compound & symmetry & system & theory & remark & result \\
\hline
amorphous In-Ga-Zn oxide (In:Ga:Zn = 2:1:3) & - & O atom (bonded to 2 In and 2 Zn; 2.99 Å from the defect) at an O vacancy holding one H (charge +1; as H on metal; the missing O was bonded to 1 In, 1 Ga and 2 Zn; nearest metals Ga at 1.8 Å, Zn at 2.0 Å, Zn at 2.4 Å, In at 2.6 Å and Zn at 3.5 Å) & HSE06 on r2SCAN geometries & such values missed their lab check; a learned potential made the glass & quadrupole coupling C_Q of ¹⁷O 5.85 MHz \\
one hydrogen atom introduced into the amorphous TiN structure & - & in one cell, at the most stable site, with nearby atoms Ti 1.91, Ti 1.93, Ti 2.02, Ti 2.02 Å away & r2SCAN & a learned potential made the glass & vibrational frequency of H in the fixed host (lowest of three modes) 1040 cm⁻¹; vibrational frequency of H in the fixed host (middle of three modes) 1224 cm⁻¹; vibrational frequency of H in the fixed host (highest of three modes) 1326 cm⁻¹ \\
antipolar orthorhombic (Pbca) Hf0.5Zr0.5O2 with Gd on 6.25% of the cation sites, Ge on 3.12% of the cation sites and compensating vacancies on 1.56% of the O sites & - & stress-free, one quasi-random Zr15Hf14Gd2GeO63 cell & HSE06 on r2SCAN+rVV10 geometries & not checked against measurements; 4f levels left out & computed band gap (counting any defect levels) 5.33 eV \\
amorphous In-Ga oxide (In:Ga = 2:1) & - & Ga atom (bonded to 5 O; 3.36 Å from the defect) at interstitial H (charge +1; as a hydroxyl; nearest metals In at 2.6 Å, In at 2.6 Å, In at 2.9 Å, In at 3.2 Å and Ga at 3.4 Å) & HSE06 on r2SCAN geometries & such values missed their lab check; a learned potential made the glass & quadrupole coupling C_Q of ⁷¹Ga 9.0 MHz \\
cubic SiC & F$\bar{4}$3m & B substituting for C at the (111) coherent twin boundary, a rotation twin, charge -1 & HSE06 on r2SCAN geometries & not checked against measurements & segregation energy (on the site nearest the fault plane, negative if bound, from the side of the polar fault on which the guest's energy is lower) 0.101 eV; segregation energy (on the lowest site near the fault, negative if bound, from the side of the polar fault on which the guest's energy is lower) -0.032 eV \\
amorphous In-Ga-Zn-O (In:Ga:Zn = 1:3:6) & - & O atom (bonded to 1 In, 1 Ga and 2 Zn; 2.99 Å from the defect) at an O vacancy holding two H (charge +2; as one H on metal and a hydroxyl; the missing O was bonded to 1 In, 1 Ga and 2 Zn; nearest metals Ga at 1.9 Å, Zn at 2.0 Å, Zn at 2.2 Å, In at 3.1 Å and Ga at 3.5 Å) & r2SCAN & not checked against measurements; a learned potential made the glass; without the cell's charged background, about 0.2 eV higher per unit of positive charge; with the core hole its sign may differ & initial-state O 1s binding-energy shift (relative to its element's mean in the defect-free film) 0.63 eV; initial-state O 1s binding-energy shift (relative to the same atom without the defect) 0.11 eV \\
gas-phase dissociation RuCpCl(CO)2 → RuCp(CO)2 + Cl & - & - & PBE0-D3(BJ)//ωB97X-D3(BJ) & not checked against measurements & bond dissociation energy at 0 K 3.29 eV \\
CF$_2$/monoclinic HfO$_2$(001) adsorption system, bare surface & - & coverage 0.95 per nm², reacted: split into CF (on Hf and O) and F (on Hf), 1 C-F bond opened & RPBE-D3//r2SCAN+rVV10 & not checked against measurements; the surface is metastable, as it has a lower form & reactive adsorption energy from the gas (negative if exothermic) -3.62 eV \\
an isolated pair of neutral Fe and Zr atoms & - & lowest electronic state found, relative to the separate atoms & scalar-relativistic CCSD(T) & not checked against measurements & interaction energy (0.8 Å apart) 289.9 eV; interaction energy (0.9 Å apart) 163.6 eV; interaction energy (1 Å apart) 94.16 eV; interaction energy (1.1 Å apart) 54.03 eV \\
alpha-quartz SiO$_2$ & - & C$_{O}$-C$_{Si}$ complex, charge 0, C1 symmetry, local vibrational mode: the 3rd highest of 3, in a phonon gap & r2SCAN & its lab check passed, but had no case like this & harmonic wavenumber 938 cm-1; harmonic wavenumber (¹³C in place of ¹²C at both of the defect's C) 926 cm-1; harmonic wavenumber (¹⁸O in place of ¹⁶O at an O 1.33 Å from the defect's C) 924 cm-1 \\
cubic TiN & Fm$\bar{3}$m & unsupported 0.85-nm-thick nanosheet with (100) faces, made, 4 atomic layers, 300 K, current along [001] & PBEsol on rescaled r2SCAN geometries & not checked against measurements & ballistic conductance per width (Fermi level shifted by -0.2 eV) 10.1 G₀/nm; ballistic conductance per width (Fermi level shifted by -0.1 eV) 10.5 G₀/nm; ballistic conductance per width (Fermi level shifted by +0.1 eV) 13.5 G₀/nm; ballistic conductance per width (Fermi level shifted by +0.2 eV) 14.2 G₀/nm \\
1T-HfS$_2$ & - & Ta$_{Hf}$ center, in the growth that favours it most, with chemical potentials relative to the elements of -2.12 eV for Ta and -3.91 eV for Hf & r2SCAN+rVV10 with HSE06 band edges & not checked against measurements & formation energy with Fermi level at valence band top (charge +1) -0.80 eV; formation energy with Fermi level at valence band top (charge -1) 2.32 eV; formation energy with Fermi level in mid gap 0.13 eV \\